trigonal SrMg$_2$P$_2$ (space group #164) by r2SCAN+rVV10 -> ΔE$_f$ -1.16 eV atom⁻¹
cubic Sc$_3$SbTe$_3$ (space group #214) by r2SCAN+rVV10 -> ΔE$_f$ -1.34 eV atom⁻¹
monoclinic Y$_4$MnTe$_7$ (space group #8) by r²SCAN -> ΔE$_f$ -1.45 eV atom⁻¹
monoclinic scandium pyrosilicate (space group #14) by r2SCAN+rVV10 -> ΔE$_f$ -3.49 eV atom⁻¹
tetragonal Sr$_4$ZrTi$_3$O$_{12}$ (space group #107) by r²SCAN -> ΔE$_f$ -3.46 eV atom⁻¹
monoclinic Cd$_3$SeS$_2$ (space group #9) by r²SCAN -> ΔE$_f$ -0.79 eV atom⁻¹
trigonal Sb$_3$Se$_2$S (space group #164) by vdW-DF-cx -> ΔE$_f$ -0.22 eV atom⁻¹
orthorhombic indium sesquioxide (space group #62) by r2SCAN+rVV10 -> ΔE$_f$ -1.71 eV atom⁻¹; vs lab value: In2O3 (Ia-3): formation enthalpy -930.9 kJ/mol (298 K)